boron nitride (F-43m), nearest-neighbor Mg_B–Be_B pair, charge -1, spin 1/2, about Cs symmetry, nucleus: N with 3 B at 1.53 to 1.54 Å and 1 Be at 1.67 Å, 2.42 Å from the atom with the most spin; HSE06; isotropic hyperfine parameter A_iso of ¹⁴N 12.8 MHz; ¹⁴N anisotropic hyperfine constant b (A∥ = a + 2b) 7.41 MHz; ¹⁴N nuclear quadrupole coupling constant -1.03 MHz; ηQ 0.13; atomic spin population (Voronoi partitioning) 0.121 electrons; atomic s spin population ρs (PAW sphere) 0.006 electrons
wurtzite AlN (P63mc), Ir on Al's site, charge -1, spin 3/2, about C3v symmetry, nucleus: N with 3 Al at 1.84 to 1.85 Å and 1 Ir at 2.14 Å, 2.14 Å from the atom with the most spin, mean of 3 alike; DD-PBE0 on HSE06 geometries; isotropic hyperfine parameter A_iso of ¹⁴N 5.73 MHz; ¹⁴N anisotropic hyperfine constant b (A∥ = a + 2b) 1.28 MHz; ¹⁴N nuclear quadrupole coupling constant 1.56 MHz; atomic spin population (Voronoi partitioning) 0.170 electrons
cubic yttrium oxide, nearest-neighbor N_O–Al_Y pair, charge 0, spin 1/2, on the Y site with 6 O at a mean 2.28 Å, about C1 symmetry, nucleus: N with 1 Al at 1.95 Å and 3 Y at 2.46 to 2.56 Å, part of the defect and with the most spin; r2SCAN on HSE06 geometries (remark: in a test radical the isotropic part was over 25% off the all-electron value); isotropic hyperfine parameter A_iso of ¹⁴N 43.8 MHz; ¹⁴N anisotropic hyperfine constant b (A∥ = a + 2b) 36.9 MHz
wurtzite gallium nitride, point defect Os_Ga, charge 0, spin 1/2, about Cs symmetry, nucleus: N with 3 Ga at 1.93 to 1.96 Å and 1 Os at 1.98 Å, 1.98 Å from the atom with the most spin; DD-PBE0 on HSE06 geometries; isotropic hyperfine parameter A_iso of ¹⁴N 1.77 MHz; ¹⁴N anisotropic hyperfine constant b (A∥ = a + 2b) 3.56 MHz; ¹⁴N nuclear quadrupole coupling constant -0.80 MHz; atomic spin population (Voronoi partitioning) 0.054 electrons